Computed values

We ran r2SCAN on Ga on Ir's site in Ir (space group Fm-3m) and found that its relaxation volume V_rel calculated with a supercell of 216 lattice sites is -0.1 Å3, its distance from the point-defect atom to the closest iridium atom is 2.72 Å and its Bader charge of the Ga defect atom is 0.94 e.

We ran DLPNO-CCSD(T)/CBS//B3LYP-D4 plus ωB97M-V/SMD solvation with no outer waters on the aqueous-phase ligand exchange [Ru(H2O)6]²⁺ + C3H3N2⁻ → [Ru(C3H4N2)(OH)(H2O)4]⁺ + H2O (ligand, in any protonation state: pyrazole) (remark: the same calculation in ωB97M-V/SMD missed its lab check; the method's mean absolute error on like measurements is 9.5 log units) and found that its log K for binding at 25 °C is 18.4.